Simulation summary

r2SCAN meta-GGA gives Na3GaAs2 [Ibam] an E_form of -0.57 eV atom⁻¹.
r2SCAN meta-GGA predicts that the (013) surface of YPd4Cu6Au2 [Immm] has a surface energy of 1.47 J/m^2.
r2SCAN meta-GGA gives Y2TaO4(PO4) [I-4m2] a bulk modulus B of 140 GPa.
r2SCAN meta-GGA predicts that the (11-23) face of Zr3ON [R-3] has a surface energy of 1.76 J/m^2.
HSE06, of the electrons alone, at long wavelengths gives Sr2ZrSnSi2O10 [P-1] a linear birefringence of 0.051 and an index of refraction of 1.782.
HSEsol predicts that Cs16Ag7Bi8InBr48 [I4] has a volume of 35.6 Å³ per atom.
r2SCAN meta-GGA gives the (0 1 0) face of lanthanum tungsten nitride (LaWN3) [Pna21] a surface energy of 1.45 J/m^2.
r2SCAN+rVV10 gives tetragonal thallium indium diselenide [I4/mcm] an E_form of -0.67 eV atom⁻¹.
r2SCAN meta-GGA predicts that Y8ThC2N4F6 [Cm] has a mean surface energy of the equilibrium morphology of 0.57 J/m^2, a relative area of the most exposed facet family in the Wulff construction of 61 %, an equilibrium morphology flatness of 3.84, an elongation of the equilibrium crystal shape of 1.08 and a ΔEf (5 nm particle) of -2.460 eV atom⁻¹.
r2SCAN+U gives Rb2UO4 [I4/mmm] a density of 5.92 g/cm³ and a ΔE vs. competing phases of -90 meV per atom.
the study of adsorption in HSE06+D4 (starting from r2SCAN's structures) gives the (102) surface of BeAl2SiAs4 [I-42m] (slab: large) a hydrogen adsorption energy E_ads at the HSE06-D4 level of -0.25 eV.
r2SCAN meta-GGA predicts that the (1 1 0) face of La3Y2Al3O12 [Ia-3d] has a surface energy of 1.95 J/m^2.
r2SCAN+rVV10 gives TiTaCo2SiP [P-4m2] an E_form of -0.80 eV atom⁻¹.
r2SCAN meta-GGA gives Ru3Pt2 [P4/nmm] a shear modulus of 163 GPa and an elastic modulus (E) of 416 GPa.
r2SCAN meta-GGA predicts that the (2 1 0) face of MgCdZnF6 [P42nm] has a surface energy of 0.71 J/m^2.
r2SCAN meta-GGA gives the (1 0 0) face of Sr10Ca2Al14O32Te [I-4] a surface energy of 1.09 J/m^2.
r2SCAN0 gives Ca15CuO16 [I-4m2] a computed bandgap of 3.74 eV.
r2SCAN+U predicts that W7O16 [Imm2] has an E_form of -2.01 eV atom⁻¹.
r2SCAN meta-GGA predicts that the (-1 1 1) face of In7HfGe7BO28 [P1] has a surface energy of 1.07 J/m^2.
r2SCAN meta-GGA predicts that Sc3As2 [Pnma] has a mean surface energy of the equilibrium morphology of 1.18 J/m^2, a relative area of the most exposed facet family in the Wulff construction of 22 %, an equilibrium morphology flatness of 1.06, an elongation of the equilibrium crystal shape of 1.11, a sphericity of the equilibrium crystal shape of 0.93 and a ΔEf (5 nm particle) of -1.131 eV atom⁻¹.
the study of doping limits (r2SCAN, against HSE06's band edges) predicts that diantimony pentoxide (Sb2O5) [P21] has an E_pin(p-type) − E_VBM of 1.89 eV and an E_CBM − E_pin for n-type doping of -1.51 eV.
an optimally tuned hybrid (PBE-based, with a spin-orbit correction) gives Cs2TiTeS2 [Cmcm] a computed energy difference ΔEg between the smallest direct and fundamental band gaps using the optimally tuned (OT) hybrid of 0.02 eV.
r2SCAN+rVV10 predicts that Cs2InBTe5 [P1] has a relative area of the most exposed facet family in the Wulff construction of 25 %.
r2SCAN meta-GGA predicts that barium aluminum niobate (Ba2AlNbO6) [R-3m] has a bulk modulus B of 140 GPa.
HSE06 hybrid DFT predicts that Ba2SrB3O3N3 [Cc] has a volume of 14.7 Å³ per atom.
r2SCANh gives ScAl2N3 [P-3m1] an E_form of -1.63 eV atom⁻¹.
r2SCAN meta-GGA predicts that the (2 1 1) face of ordered ZnGe0.5Si0.5As2 [I-4] has a surface energy of 0.81 J/m^2.
HSE06 hybrid DFT gives BaMg3GaAlGe2O10Cl2 [P21] a computed bandgap of 5.86 eV.
r2SCAN meta-GGA predicts that tungsten dioxide (WO2) [I4/m] has a computed bandgap of 0.66 eV.
r2SCAN meta-GGA predicts that the (11-22) face of nickeline (nickel arsenide) (treated as non-magnetic) (remark: perhaps lowered by a distortion) has a surface energy of 0.94 J/m^2.
r2SCAN meta-GGA predicts that Na3RhAu2Sn3 [P-62m] has an E_form of -0.39 eV atom⁻¹.
r2SCAN meta-GGA predicts that the (3 0 1) face of Zr4NbGe3 [I4/mcm] has a surface energy of 1.92 J/m^2.